DFT results

According to B1WC, rhombohedral MoS2 has a calculated band gap of 1.6 eV.
According to DFT (PBEsol), YZrInGa [#99] has an elastic constant C33 of 124.9 GPa, an elastic constant C44 of 68.17 GPa, a Drude plasma energy (mean over directions) of 4.196 eV, a Drude plasma energy (in the basal plane) of 4.623 eV, a Drude plasma energy (along c) of 3.174 eV and a resistivity times mean free path, ρλ (mean over directions) of 12.49 10⁻¹⁶ Ω m².
At the optB88-vdW level, BaPb3F8 [#221] (remark: doubtful: it includes the strain energy of another functional's geometry) shows an energy of formation of -3.0 eV per atom.
According to N12, CaYC4 [#65] (ε_[001] = +3%, uniaxial) has a lowest optical phonon at the zone centre (negative if imaginary) of -130.7 cm⁻¹.
At the DFT-LDA level, TaNi2Si2 [I4/mmm] shows a density of states within about 0.2 eV of the Fermi level of 0.464 states/eV per atom.
At the DFT (PBEsol) level, Na2HfCl2Br4 [#12] (remark: doubtful: two programs disagree under PBEsol) shows a volume of 30 Å³ per atom.
At the BEEF-vdW level, Ag3SbTe4 [#121] shows a volume of 35 Å³ per atom.
According to PBEsol+D3(BJ), SrCaAl2Si2O8F2 [#5] (-1.5% biaxial strain parallel to (010)) has a calculated band gap of 5.4 eV.
According to PET-MAD-S 1.6 (machine-learned potential), Ba2Al4Si3As [#115] (remark: without LO-TO splitting) has a top optical phonon of 326 cm⁻¹.
At the HSE06+D3 level, ordered GaSe0.5S0.5 [#10] shows a lattice constant a of 6.364 Å, a lattice constant b of 3.680 Å, a lattice constant c of 8.290 Å, a density of 4.420 g/cm³, a mean distance to the nearest neighbour of 2.363 Å and a β of the conventional cell of 104.2 °.
According to r2SCAN meta-GGA, Ga2AlNP2 [Imm2] (-3% biaxial strain in the (001) plane) has an energy relative to the unstrained cell of 17.95 meV/atom and a mean in-plane stress, positive in tension of -5.921 GPa.
At the rVV10 level, ordered In1.5Al0.5S3 [#8] (at a pressure of 2 GPa) (remark: without LO-TO splitting) shows a top optical phonon of 515 cm⁻¹.
According to DFT (PBEsol), TiMnCoSn [#216] has a bulk modulus of 198 GPa.
According to r2SCAN meta-GGA, Y2HfGa5 [#107] has an energy of formation of -0.6 eV per atom.
According to r2SCAN meta-GGA, spinel MgIn2O4 [#227] has a lowest optical phonon at the zone centre (negative if imaginary) of 86.52 cm⁻¹, a mean lattice thermal conductivity at 300 K of 25.12 W/(m K) and a mean lattice thermal conductivity at 300 K with a single isotope of each element of 25.22 W/(m K).
At the SevenNet-l3i5 (machine-learned potential) level, VP [#63] (remark: doubtful: it relaxed to a cell whose proportions differ from the given one's by over 8%) shows an energy of formation of -0.6 eV per atom. When VP (P63/mmc) is measured, the formation enthalpy is -1.322 eV/atom (298 K).
At the Stillinger-Weber (force field) level, CdZn3Se4 [P-4m2] (-0.75% biaxial strain in the (110) plane) (remark: without LO-TO splitting) shows a top optical phonon of 332 cm⁻¹.
According to DFT-LDA, AgAlGeS4 [#82] (remark: without LO-TO splitting) has a top optical phonon of 446 cm⁻¹.
According to r2SCAN meta-GGA, HfZrNi4B4 [#65] (under +3.6% shear between [001] and [010]) has a mean distance to the nearest neighbour of 2.064 Å, a shortest distance from B to its first shell of neighbours of 1.766 Å and a longest distance from B to its first shell of neighbours of 1.777 Å.
At the r2SCAN meta-GGA level, TiMo5 [#12] shows a volume of 16 Å³ per atom.
According to HSE12s, Sc6AlN7 [Immm] has a volume of 11 Å³ per atom.
At the SCAN level, KIrS2 [#160] (uniaxial ε_[0001] = +3%, ε_⊥ = 0) shows an energy relative to the unstrained cell of 5.199 meV/atom and a uniaxial stress, positive in tension of 2.868 GPa.
At the r2SCAN meta-GGA level, Ba4SnSiSe8 [#6] (at the lattice parameters of Ba4SnSiS8) shows a lowest optical phonon at the zone centre (negative if imaginary) of 42.30 cm⁻¹, a mean electronic relative permittivity of 5.772 and a long-wavelength refractive index (mean over directions) of 2.402.
According to HSE06 hybrid DFT, KCuInGaTe4 [#82] (remark: doubtful: it relaxed to a cell whose proportions differ from the given one's by over 8%) has a calculated band gap of 1.0 eV.